crystal & symmetry & case & theory & result \\
\hline
PtRhZr & P6$_{3}$/mmc & lattice fixed to that of TiRhPt & OFR2 & DOS within ~0.2 eV of E$_{F}$ 0.521 states/eV per atom \\
Ag$_{2}$Cs$_{3}$KP$_{2}$ & Pm & - & HSE06 & calculated band gap 1.6 eV \\